Simulation summary

[DD-PBE0 on HSE06 geometries] monoclinic ZrO2 [P21/c], Ga on Zr's site next to Ge on Zr's site, charge 0, spin 1/2, about C1 symmetry, nucleus: Zr with 7 O at 2.07 to 2.24 Å, 3.89 Å from the atom with the most spin (remark: a lower, rearranged state exists): quadrupole coupling eQVzz/h of ⁹¹Zr = -31.1 MHz, net spin on the atom (in its Voronoi cell) = 0.000 electrons